formula  space group  system  theory  remark  result
m-HfO₂(1̄11) with 2.3 terminal and 2.3 bridging OH nm⁻², after Cl substitution of 0.8 OH nm⁻²  -  surface unit cell of 1.31 nm²  r2SCAN+rVV10  -  mean Bader charge before the modification (surface Hf bonded to 1 Cl of the added atoms) 2.72 e; mean Bader charge after the modification (surface Hf bonded to 1 Cl of the added atoms) 2.68 e; mean length of the intact back bonds to O before the modification (surface Hf bonded to 1 Cl of the added atoms) 2.174 Å; mean length of the intact back bonds to O after the modification (surface Hf bonded to 1 Cl of the added atoms) 2.147 Å
wurtzite Al₀.₇₅Sc₀.₂₅N doped with 8.33% B on the cation sites  -  zero pressure, single Al₃₂Sc₁₂B₄N₄₈ SQS realization, uniform (no nucleation or domain walls) switching through the layered hexagonal structure  r2SCAN+rVV10  -  spontaneous polarization (half the charge switched along c) 122.4 μC/cm²; mean travel of the anions relative to the cations 1.117 Å; effective charge of an anion over its travel -3.02 e
zinc-blende GeSi  F-43m  Nb on Ge's site, ordered model, charge -1, 2 unpaired electrons  HSE06  from a small supercell, whose images affect the defect strongly  on-site force constant of Nb (in any direction) 14.1 eV/Å²
gas-phase dissociative electron attachment e⁻ + Ti(C5Me5)(OMe) → Ti(C5Me5)⁻ + OCH3  -  -  B2GP-PLYP-D3(BJ)//ωB97X-D3(BJ)  not checked against measurements; a ground state's spin is unsure  thermochemical threshold energy at 0 K 4.65 eV